Simulation summary

1. Al2Sc3N5 (R-3m), -3% isotropic strain within the (0001) plane: PET-OMat-S (machine-learned potential) energy relative to the unstrained cell 31.62 meV/atom, mean in-plane stress, positive in tension -17.36 GPa
2. Sn2Ge2S4TeSe3, ultrathin sheet, biaxial strain ε_∥ = +1.6%: DFT-PBEsol energy relative to the unstrained cell 4.926 meV/atom, mean in-plane stress, positive in tension 1.278 N/m
3. ZnHg2Te3 (C2), biaxially strained by +2% in the (100) plane, cell otherwise fixed: DFT (r2SCAN) energy relative to the unstrained cell 3.307 meV/atom, mean in-plane stress, positive in tension 0.799 GPa
4. Mg3CdZn4O8 (Pm), +3% shear strain between [001] and [010]: SevenNet-0+D3(BJ) (machine-learned potential) energy relative to the unstrained cell 1.292 meV/atom, shear stress 1.101 GPa